| Formula | Symmetry | Method | DOS at the Fermi level [per eV per atom] |
|---|---|---|---|
| RbBi4S6 | Cmcm, No. 63 | r²SCAN+rVV10 | 0.16 |